- initially bare CoSi2(111), ending in a Si-Co-Si trilayer, after adsorbing 8.2 S per nm², 1.10 nm² cell: r2SCAN+rVV10 (remark: a rebuilt layer, which a real surface needn't reach; from a provisional projection) mean ICOHP in the starting surface of the cobalt–silicon back bonds that remain intact, surface Co subsequently bonded to 1 added S -1.99 eV, final-state average ICOHP of the unbroken back bonds to Si of surface Co atoms having 1 added S neighbours -1.91 eV
- HI adsorbed on Mo/Si-terminated tetragonal MoSi2(110): rev-vdW-DF2 (remark: this method missed its lab check) ΔE_ads (negative for stable adsorption) -0.81 eV
- monoclinic HfO2 (space group P2_1/c), Li_i-C_O associate, charge +1, on the O site with 4 Hf at 2.14 to 2.25 Å, atom: Li with 5 O at 1.86 to 2.40 Å, 1 C at 2.26 Å and 5 Hf at 2.59 to 2.81 Å, part of the defect: r2SCAN ΔSCF (remark: such values missed their lab check, which had only other elements) ΔE_B(Li 1s) relative to Li_Hf (q = -3) 1.04 eV, initial-state term of ΔE_B(Li 1s) (reference: Li on the Hf site, defect charge -3) 1.78 eV, final-state screening term in ΔE_B(Li 1s) relative to Li_Hf(q = -3) -0.74 eV
- ordered In0.5Ga0.5As, primary knock-on arsenic atom, zinc blende with CuAu-type ordering, coordination 2 Ga + 2 In, 144-atom supercell, 0 K, kick ≈3° away from [1-11] and 5° from the closest bond, trajectory passing 0.2 Å from the Ga atom 2.5 Å in front: r2SCAN molecular dynamics highest kinetic energy reached by any atom except the primary knock-on atom after a recoil of 6.91 eV 4.4 eV, highest kinetic energy reached by any atom except the primary knock-on atom after a recoil of 8.29 eV 5.5 eV, highest kinetic energy reached by any atom except the primary knock-on atom after a recoil of 9.09 eV 6.1 eV, highest kinetic energy reached by any atom except the primary knock-on atom after a recoil of 9.95 eV 6.8 eV